Q: What does r2SCAN meta-GGA give for YCd2SbO6 (No. 146)?
A: The effective electron mass mn* in the direction of lowest mass is 0.30 m0, the electron effective mass in the heaviest direction is 0.33 m0, the m*_DOS,e is 0.31 m0, the vertical energy gap from the conduction band edge to the next band up is 3.16 eV, the minimum energy separation to the next conduction band for states near the CBM is 3.08 eV and the hole effective mass in the lightest direction is 3.71 m0.

Task: estimate the DFT (PBEsol) result for BaTlPb (No. 156).
Answer: E_form -0.45 eV atom⁻¹

Q: What does r2SCAN+rVV10 give for Hg3O (P-1)?
A: The density is 12.89 g/cm³, the E_hull (compound itself excluded from the hull) is 46 meV atom⁻¹, the E_coh is 1.45 eV atom⁻¹ and the D(EF) is 0.19 per eV per atom.

Task: estimate the linear response in PBEsol result for ThCr2Si2-type BaRh2As2 (I4/mmm).
Answer: λep 0.47

Task: estimate the PBEsol with the coupling to phonons result for La6InAl (No. 123).
Answer: linear specific heat coefficient 75.84 mJ/(mol K²)

Task: estimate the r2SCAN meta-GGA result for Pt7Zn (No. 225).
Answer: density 19.60 g/cm³, E_hull (compound itself excluded from the hull) -18 meV atom⁻¹ and D(EF) 1.30 per eV per atom

Task: estimate the r2SCAN meta-GGA result for Sr2SbBr (No. 166).
Answer: E_form -1.71 eV atom⁻¹

Task: estimate the r2SCAN meta-GGA result for AgNbSiO5 (Cc).
Answer: volume 12.7 Å³/atom

Q: What does r2SCAN+rVV10 give for K2PdH4F8 (P-1)?
A: The E_form is -2.04 eV atom⁻¹.

Q: What does self-consistent phonons (a learned potential corrected by r2SCAN, on DFT's structure as the potential relaxed it when warm) give for GeSi9 (No. 119) (temperature: 300)?
A: The lowest static mode wavenumber in the superlattice at 300 K from SCPH using an r2SCAN-corrected machine-learned force field is 33 1/cm, the SCPH static frequency of the lowest cell-doubling phonon at 300 K with an r2SCAN-corrected MLIP is 58 1/cm, the lowest static optical phonon frequency at Γ (SCPH, r²SCAN-corrected potential, 300 K) is 98 1/cm, the static frequency of the lowest zone-center optical phonon, if polar, at 300 K (SCPH, r2SCAN-corrected potential) is 98 1/cm, the anharmonicity score σ^A at 300 K from SCPH using an r2SCAN-corrected MLIP is 0.15 and the equilibrium volume at 300 K (SCPH, r2SCAN-corrected MLIP) is 20.51 Å³/atom.

Q: What does phonons alone in r2SCAN, at 300 K give for CaZr3As4 (No. 221)?
A: The r2SCAN electron mean free path at 300 K is 5.2 nm.

Task: estimate the PBEsol, with HSE06's band energies result for LiSmS2 (No. 166) (carriers: both).
Answer: electron mobility along the highest-mobility axis (full matrix elements) 83 cm2/V·s, basal-plane electron mobility (tetragonal, trigonal or hexagonal crystal) 83 cm2/V·s, mobility of electrons along the unique axis c of a uniaxial crystal 68 cm2/V·s, weighted electron mobility μ(m*_DOS/me)^(3/2) 89 cm2/V·s, momentum relaxation time τm of electrons 20 fs and n-type Seebeck coefficient magnitude predicted by that model for 10¹⁸ carriers/cm³ 460 μV K⁻¹